At the r²SCAN+rVV10 level, Y_Hf at the 180° domain wall on (010) in polar orthorhombic Hf0.5Zr0.5O2 (space group Pca2_1) (tetragonal pattern preserved, polar layers aligned, layered cation ordering alternating along c, charge state -1, defect at (0, 0, 0) in the nonpolar parent cell, one defect per 53 Å² of wall area, wall motion with O remaining inside its cation tetrahedron) (remark: not checked against measurements) shows an energy barrier for moving the defect-free domain wall over the same wall area of 0.141 eV. According to HSE06 on r²SCAN+rVV10 geometries, La in place of Hf at the head-to-tail 90° domain wall on (011) in polar orthorhombic (Pca21) HfO2 (a twin that exchanges b and c, by the operation (a,c,b), charge -1, defect at (0, 0, 0) of the non-polar parent's cell, one defect per 74 Å² of wall, wall moving with oxygen staying in its cation tetrahedron) (remark: not checked against measurements) has an energy barrier for moving the defect-free domain wall over the same wall area of 0.060 eV. According to r²SCAN+rVV10, Al_Hf at the 180° domain wall on (100) in polar orthorhombic Hf0.5Zr0.5O2 (space group Pca2_1) (with the tetragonal pattern reversed and the polar layers in register, cations ordered in planes that alternate along c, charge -1, defect at (0, 0, 0) of the non-polar parent's cell, one defect per 51 Å² of wall, wall moving with oxygen crossing the cation plane) (remark: not checked against measurements) has an energy barrier for moving the defect-free domain wall over the same wall area of 0.112 eV. According to HSE06 on r²SCAN+rVV10 geometries, paired Y_Hf and V_O at the 180° DW on (010) in o-HfO2 (Pca2_1) (Pbca-type DW (tetragonal-mode reversal, no polar-layer shift), charge state +1, complex at (0, 0, 0) and (-0.25, -0.25, -0.25) of the nonpolar parent, 3-coordinate O site, 53 Å² of DW per complex, DW migration with O crossing the cation plane) (remark: not checked against measurements) has an energy barrier for moving the defect-free domain wall over the same wall area of 0.930 eV. According to r²SCAN on r²SCAN+rVV10 geometries, a vacancy of O at the head-to-tail 90° domain wall on (011) in polar orthorhombic (Pca21) HfO2 (a twin that exchanges b and c, by the operation (a,c,b), charge 0, defect at (0.25, 0.75, 0.75) of the non-polar parent's cell, 3-fold O site, one defect per 74 Å² of wall, wall moving with oxygen staying in its cation tetrahedron) (remark: not checked against measurements) has an energy barrier for moving the defect-free domain wall over the same wall area of 0.064 eV. According to PBEsol on r²SCAN+rVV10 geometries, Y in place of Zr paired with a vacancy of O at the 180° domain wall on (100) in polar orthorhombic (Pca21) ZrO2 (with the tetragonal pattern kept and the polar layers in register, charge +1, defect at (0, 0, 0) and (0.25, -0.25, 0.25) of the non-polar parent's cell, 3-fold O site, one defect per 51 Å² of wall, wall moving with oxygen staying in its cation tetrahedron) (remark: not checked against measurements; depends on the cell's width) has an energy barrier for moving the defect-free domain wall over the same wall area of 0.198 eV. At the r²SCAN on r²SCAN+rVV10 geometries level, Al_Hf at the 180° domain wall on (010) in polar orthorhombic HfO2 (space group Pca2_1) (with the tetragonal pattern reversed and the polar layers in register, which is locally Pbca, at +1% biaxial strain across the polar axis, charge -1, defect at (0, 0, 0) of the non-polar parent's cell, one defect per 53 Å² of wall, wall moving with oxygen crossing the cation plane) (remark: not checked against measurements) shows an energy barrier for moving the defect-free domain wall over the same wall area of 0.898 eV. According to r²SCAN on r²SCAN+rVV10 geometries, a vacancy of N at the 180° domain wall on (10-10) in wurtzite AlN (the zigzag inversion boundary IDB*, charge +3, one defect per 185 Å² of wall, wall moving held flat) (remark: not checked against measurements) has an energy barrier for moving the defect-free domain wall over the same wall area of 6.017 eV.